DFT results

Q: What does HSE06 give for the In_Cd defect (next to 1 S and 3 Te) in trigonal CdZn3S3Te in P3m1 (1 in 6)?
A: The calculated largest energy gap near the Fermi level is 0.431 eV and the calculated HOMO-LUMO energy gap ΔE_HL is 0.000 eV.

Experiment gives undoped MgSiO3 (enstatite, Pbca) a band gap of 8.8 eV (300 K, normal-incidence specular reflectance).
Q: What does DSH give for the C_O defect (4-fold site) in high-pressure clinoenstatite (MgSiO3) (4.17% C)?
A: The calculated largest energy gap near the Fermi level is 5.918 eV, the calculated HOMO-LUMO energy gap ΔE_HL is 5.918 eV, the M_tot per cell is 2 Bohr magnetons and the maximum local spin moment is 0.978 Bohr magnetons.

Q: What does MS0 give for the neutral Cl_N defect in monoclinic MnN2Cl2 in C2/m (35-atom cell) (remark: not the ground state)?
A: The calculated largest energy gap near the Fermi level is 2.760 eV and the calculated HOMO-LUMO energy gap ΔE_HL is 2.760 eV.

Q: What does r2SCAN+rVV10 give for the Pb_Bi defect in rhombohedral SrBi2O4 in R-3m (1 in 8)?
A: The calculated largest energy gap near the Fermi level is 1.684 eV and the calculated HOMO-LUMO energy gap ΔE_HL is 0.318 eV.

Task: estimate the vdW-DF-cx result for orthorhombic SnAl4O7 in Pmn21.
Answer: calculated largest energy gap near the Fermi level 3.509 eV and calculated HOMO-LUMO energy gap ΔE_HL 3.509 eV

Q: What does B1WC give for S substituting for Te (site 2 of 4) in CdZn6Se3Te4 in Cm (1 in 12)?
A: The calculated largest energy gap near the Fermi level is 1.370 eV and the calculated HOMO-LUMO energy gap ΔE_HL is 1.370 eV.

Task: estimate the DD-PBE0 result for CuGaSi2O6 in R3 (remark: doubtful).
Answer: calculated largest energy gap near the Fermi level 3.266 eV

Task: estimate the DSH result for the Fe_Ni defect (site 1 of 2) in monoclinic Ni3Se4O10Cl2 in C2/m (16.7% Fe) (remark: not the ground state).
Answer: calculated largest energy gap near the Fermi level 5.046 eV, calculated HOMO-LUMO energy gap ΔE_HL 5.046 eV, M_tot per cell 14 Bohr magnetons and maximum local spin moment 3.717 Bohr magnetons

Task: estimate the M06-2X result for the Ru_S defect (site 8 of 8) in monoclinic AsS2 in P21 (1 in 16) (remark: doubtful).
Answer: calculated largest energy gap near the Fermi level 2.874 eV and calculated HOMO-LUMO energy gap ΔE_HL 2.874 eV

Task: estimate the HSE06 result for a neutral S vacancy (site 1 of 3) in a sheet of V2Sn2S3Se5 (36-atom cell) (remark: doubtful).
Answer: calculated largest energy gap near the Fermi level 0.886 eV

Q: What does HSE06 give for monoclinic HgCN2 in P21/c?
A: The calculated largest energy gap near the Fermi level is 2.957 eV and the calculated HOMO-LUMO energy gap ΔE_HL is 2.957 eV.

Task: estimate the HSE06 result for orthorhombic ZnSiO3 in Pnma.
Answer: calculated largest energy gap near the Fermi level 5.905 eV and calculated HOMO-LUMO energy gap ΔE_HL 5.905 eV